Computed values

1. As vacancy close to the interface between Al<sub>2</sub>O<sub>3</sub> and the cation-terminated (001) surface of In<sub>0.5</sub>Ga<sub>0.5</sub>As, 1.9 Å into the In0.5Ga0.5As from interface 2, the lower cation-terminated (001) face of In0.5Ga0.5As against Al2O3, at a site bonded to 2 Ga + 2 In: HSE (remark: one site in one model; one charge is only metastable; the defect moves or rebonds away from this site; includes a wider rearrangement of the stack; this method missed its lab check; includes rebonding) mass-weighted displacement ΔQ between the charge states (-1/-3) 36.4 amu^½ Å
2. sapphire (Al<sub>2</sub>O<sub>3</sub>), Si on the Al site (Si<sub>Al</sub>), charge -1: HSE distance from Si to O (the nearest O) 1.80 Å, stretching force constant between Si and O (the nearest O) 6.2 eV/Å², distance from Si to O (the 2nd nearest O) 1.85 Å, stretching force constant between Si and O (the 2nd nearest O) 3.7 eV/Å², distance from Si to O (the 3rd nearest O) 2.00 Å, stretching force constant between Si and O (the 3rd nearest O) 0.2 eV/Å²
3. the aqueous cleavage of the Hf-O bond of Hf(OH)3-OHf(OH)3 (a cluster model of HfO2) by HF with H3O⁺, 3 further explicit waters, etchant at 1 mol/L, its parts already together, a path on which the metal first binds the new group: PBE0-D3(BJ)/SMD//B3LYP-D4 (remark: this method missed its lab check; the change with temperature is unreliable; the metal has fewer neighbors than in many solids, so may react far more easily than its film; the metal may hold too few waters; ωB97M-V's barriers on metals are below measured ones; forms with a further bridge, which can be much lower, were left out) log10 of the Eyring rate per bond in s⁻¹ (80 °C, 1 mol/L of preassociated etchant) 3.8
4. single interstitial Mo atom in a-WSi<sub>2</sub>, relaxed from the largest voids, mean over sites: r²SCAN (remark: a learned potential made the glass) Bader charge of Mo (at rest) 0.21 e, Bader volume of Mo (at rest) 14.9 Å³, magnetic moment of Mo (at rest) 0.0 μB, distance from Mo to its nearest atom (at rest) 2.43 Å
5. polar orthorhombic (Pca21) ZrO<sub>2</sub> with Mg on 3.12% of the cation sites and compensating vacancies on 1.56% of the O sites, (001) film at -3% biaxial strain, one quasi-random Zr31MgO63 cell: DFT-LDA (remark: not checked against measurements) mean static permittivity (at fixed strain) 23.9, static permittivity normal to the film (at fixed strain) 28.5, mean optical permittivity 5.43, static permittivity along the long axis a (at fixed strain) 19.5, static permittivity along b (at fixed strain) 23.8, static permittivity along the polar axis c (at fixed strain) 28.5
6. hydroxylated wurtzite ZnO(0001) with 5.6×10¹⁴ cm⁻² bridging OH groups, reaction OH* + aniline → NHPh* + H2O (surface group's replacement), 1.08 nm² cell: HSE06-D3(BJ)//r2SCAN+rVV10 (remark: not checked against measurements; the polar slab has an unscreened field; the product isn't quite the equation's) reaction energy (from the separated reactants to the separated products) -0.02 eV, reaction energy (from the separated reactants to the adsorbed products, before desorption) -1.42 eV, desorption energy of the gaseous product 1.40 eV
7. 4H-SiC (P63mc) with In on 6.25% of the C sites (3.0×10²¹ cm⁻³), periodic array of neutral dopants, site beside 4 Si (hexagonal), at the undoped r2SCAN lattice, site symmetry 3m, no spin-orbit coupling: LAK on r2SCAN geometries (remark: not checked against measurements; another form is close in energy, and other methods may prefer it) calculated mean energy of the minority-spin In p level in the gap (above the valence band edge) 2.14 eV, calculated bottom of the minority-spin In p level in the gap (above the valence band edge) 1.46 eV, calculated top of the minority-spin In p level in the gap (above the valence band edge) 2.81 eV, filling of the minority-spin In p level in the gap 77 %, share on In of the minority-spin In p level in the gap 33 %
8. adsorbate-free Ir(111), C atom (bonded to O and S, and to Ir of the surface) of intact adsorbed COS, coverage 0.98 per nm²: r2SCAN+rVV10 (remark: at best metastable, as a reacted form is lower) bond length C-O 1.22 Å, bond length C-S 1.67 Å, bond length C-Ir (to the surface) 1.98 Å, height above the adsorbate-free surface's top heavy atom 2.0 Å